DFT results

With DFT-PBEsol, we obtain for Sc4As3Se in Cmmm, #65 a volume of 20 A^3/atom.
With DFT-PBEsol, we obtain for B20 RuGe in P213 (+1% uniaxial strain along [111]) a volume of 14 A^3/atom.